## amorphous gallium-zinc oxide (5:1 Ga:Zn), O atom (of a hydroxyl; neighbours Zn at 1.98 Å (which has 5 O), Ga at 2.11 Å (5 O), Ga at 2.18 Å (5 O); H at 0.969 Å; 0.97 Å from the defect) at interstitial H (charge +1; as a hydroxyl; nearest metals Ga at 2.4 Å, Zn at 2.4 Å, Ga at 2.6 Å, Ga at 3.1 Å and Ga at 3.2 Å), broadening width 1 eV, energies corrected to reproduce the experimental peak in ZnO
r2SCAN with half a core hole results
remark: not checked against measurements; a learned potential made the glass
O K-edge XAS peak cross-section (1st of 2 peaks): 1.30 Mb
peak absorption cross section at the oxygen K edge (2nd peak out of 2): 1.06 Mb

## the gas-phase ligand exchange TaHI4 + BH3 → TaH2I3 + BH2I
r2SCAN-D4//ωB97X-D3(BJ) results
remark: not checked against measurements
enthalpy of reaction at 298 K: 56.5 kJ/mol

## reaction Ir(MeCp)(cod)* → Ir(MeCp)* + cod* on Ir(211) precovered with 1.1 (MeCp) per nm², 1.82 nm² cell, cod: 1,5-cyclooctadiene
harmonic transition-state theory on RPBE//rev-vdW-DF2 results
remark: an adsorbate's ring lies on the surface, and has nearly left its metal; DFT didn't follow the whole path; may be too fast, as any rise to the separated fragments isn't counted
log₁₀ of the forward rate constant kf (s⁻¹) at 200 °C: 1.1
log₁₀ of the forward rate constant kf (s⁻¹) at 300 °C: 3.2
log₁₀ of the forward rate constant kf (s⁻¹) at 400 °C: 4.7

## the reaction CH3* → CH2* + H* on Mo(321) precovered with 7.2 CH3 per nm², 1.11 nm² cell
rev-vdW-DF2 results
remark: the search may have missed a lower arrangement of the layer
r(C···H) of the scissile bond in the transition structure: 1.67 angstrom
abs(ν_imag) at the TS, rigid slab: 718 1/cm
net Bader charge of the adsorbate at the transition state: -0.91 e
ZPE correction to the forward barrier: -0.18 eV

## (CH₃)₃CNH₂ adsorbed on the Rh(111) surface with 1.9 preadsorbed EtCp ligands per nm², supercell area of 1.57 nm²
rev-vdW-DF2 results
shortest N-Rh distance (adsorbate N, surface Rh): 2.18 angstrom
length of the longest C-C bond within the adsorbed species: 1.54 angstrom
C–N bond distance in the adsorbate: 1.50 angstrom

## ordered Hf₀.₅Zr₀.₅O₂ (space group Pc), missing oxygen atom adjacent to gallium incorporated on the hafnium sublattice, polar orthorhombic phase, Hf and Zr in alternate (001) planes, charge -2, spin 1/2, on the O site with 2 Hf and 1 Zr at a mean 2.11 Å, about C1 symmetry, nucleus: Zr with 7 O at 2.05 to 2.30 Å, with the most spin
HSE results
net spin within the atom's Voronoi cell: 0.268 electrons
PAW-sphere s spin population of the atom: 0.020 electrons
integrated p spin density inside the atomic PAW sphere: 0.003 electrons
d-projected spin magnetization within the atom's PAW sphere: 0.180 electrons
f component of the site's PAW-sphere spin magnetisation: 0.001 electrons

## amorphous HfO₂ surface with F at an areal density of 6.7 atoms/nm², surface O atom (bonded to 2 Hf, and to O of the adsorbate; 2.3 Å below the adsorbate-free surface's top heavy atom) beside adsorbed atomic O, surface coverage 0.84 nm⁻²
r2SCAN on r2SCAN+rVV10 geometries results
remark: one small patch, and a learned potential made the glass; the surface is metastable, as it has a lower form; a bond of the surface opens; less sure, as electrons probably drifted into a level that the hole pulls down
Bader charge on core-ionised O, counting the hole's positive charge: -0.37 e

## aqueous-phase scission of the molybdenum–oxygen bond in MoO₂(OH)-OMoO₂OH (a molecular model for MoO₃) by the HF₂⁻ ion, 1 more explicit water molecule(s), etchant 1 M, mechanism in which the metal first takes up the new group
LC-ωPBE-D3(BJ)/SMD//B3LYP-D4 results
remark: this method missed its lab check; the metal has fewer neighbors than in many solids, so may react far more easily than its film; the metal may hold too few waters; with so few waters the barrier may be far off; ωB97M-V's barriers on metals are below measured ones; forms with a further bridge, which can be much lower, were left out
Gibbs free energy barrier at 25 °C (largest rise from the reactants or any preceding minimum): 30.4 kJ/mol
log10 of the Eyring rate constant per bond (s⁻¹) at 25 °C and 1 M etchant: 7.5

## amorphous In-Ga oxide (In:Ga = 3:1), In atom (neighbours O at 2.08, 2.13, 2.17, 2.19, 2.42 and 2.44 Å; nearest metal In at 3.27 Å; 2.18 Å from the defect) at an O vacancy (charge +2; the missing O was bonded to 4 In; nearest metals In at 2.1 Å, In at 2.2 Å, In at 2.4 Å, In at 2.6 Å and In at 3.5 Å)
r²SCAN results
remark: not checked against measurements; a learned potential made the glass; the structure isn't a minimum in HSE06; without the cell's charged background, about 0.2 eV higher per unit of positive charge; with the core hole its sign may differ
initial-state In 1s core-level binding energy shift relative to the In average in the defect-free film: 0.39 eV
initial-state In 1s core-level binding energy shift relative to the same atom in the defect-free structure: 0.30 eV

## V_O with added H near the a-HfO₂/a-SiO₂ interface, at a depth of 2.7 Å in amorphous HfO₂ from interface 1
HSE results
remark: one site in one model
total spin moment in charge state +1: 0.00 μB
d_min of the H atom (bond to Hf, q = +1): 2.018 angstrom
atomic charge of H in the intrinsic atomic orbital basis, charge state +1: -0.35 e

## amorphous gallium-zinc oxide (2:1 Ga:Zn), O vacancy (charge +1; the missing O was bonded to 2 Ga and 1 Zn; nearest metals Ga at 1.6 Å, Zn at 1.8 Å, Ga at 3.1 Å, Zn at 3.3 Å and Ga at 3.5 Å)
HSE results
remark: not checked against measurements; a learned potential made the glass
relative energy E_rel (zero at the mean of the two neighboring charge states, positive for a never-stable form): 0.48 eV

## Ge(100)-(2×1) with two H atoms per dimer, one at each end, surface Ge atom (bonded to H and 2 Ge, and to F of the adsorbate; level with the adsorbate-free surface's top heavy atom; one of 2 alike) beside reacted ClF3 (split into ClF (on H) and 2 × F (on Ge)), surface coverage 0.78 nm⁻²
r2SCAN on r2SCAN+rVV10 geometries results
remark: other products may be lower
Bader atomic charge q(Ge) in the electronic ground state: 0.90 e
Bader charge on core-ionised Ge, counting the hole's positive charge: 0.77 e
range (max − min) of Ge 3d5/2 shifts over like atoms in the initial-state approximation: 0.16 eV

## α-AlF₃(112̄0) slab, ligand transfer F* + Al(CH3)3 → CH3* + AlF(CH3)2, which hands CH3 to a top Al atom (originally bonded to 5 F), 1.39 nm² supercell
ωB97M-V//r2SCAN+rVV10 results
remark: r2SCAN+rVV10 missed its lab check on barriers; a higher saddle may lie on the way; a more strongly bound state lies off this path
overall barrier including desorption (largest rise from any state to a later one): 1.81 eV

## zincblende gallium arsenide (space group F4̄3m), platinum incorporated on the gallium sublattice, charge -2, spin 1/2, about Cs symmetry, nucleus: Ga with 4 As at 2.43 to 2.47 Å, 3.84 Å from the atom with the most spin, mean of 2 alike
DD-PBE0 on HSE06 geometries results
net spin within the atom's Voronoi cell: 0.027 electrons

## zirconium diboride (space group P6/mmm), Li dissolved, Δμi ≤ 0 and vacancy E_f ≥ 0 as the only bounds on the rich limits, no limits from other compounds
PBEsol on r2SCAN geometries results
remark: the same calculation in r2SCAN missed its lab check; may not be converged with the cell's size; this route is in doubt
Q (V_Zr mechanism, equilibrium, Zr-rich, from the most stable site): 10.77 eV
activation energy for Zr-vacancy-mediated diffusion at equilibrium under B-rich conditions, referenced to the most stable site: 7.53 eV

## Tl-doped 4H-SiC (P6₃mc, 1.56% of C sites substituted, 7.6×10²⁰ cm⁻³), periodic charge-neutral dopants, site bordering 4 Si (h), lattice of the undoped crystal from r2SCAN, site point group 3m
r²SCAN results
remark: not checked against measurements; another form is close in energy, and other methods may prefer it
average Tl nearest-neighbor distance: 2.297 angstrom
shortest distance from Tl to an atom in its first coordination shell: 2.283 angstrom
longest first-neighbour distance around the thallium atom: 2.302 angstrom
displacement Δr of Tl relative to the host lattice site: 0.05 angstrom
mag. moment/dopant: 0.99 μB
average distance from the original host atom to its nearest neighbors before substitution: 1.886 angstrom